Calculated properties

Formula	Space group	Theory	Result
TaOBr<sub>3</sub>	P4<sub>2</sub>/mnm, tetragonal	r2SCAN+rVV10	volume 25.8 A^3/atom
Sr<sub>2</sub>Eu<sub>2</sub>Sb<sub>2</sub>O	I4/mmm, tetragonal	r²SCAN	E<sub>f</sub> -1.84 eV atom⁻¹
KPt<sub>2</sub>IrS<sub>6</sub>	C2/m, monoclinic	r²SCAN	volume 24.7 A^3/atom
Na5Fe6Ge2As4	Cm	r²SCAN	theoretical bandgap energy 0.00 eV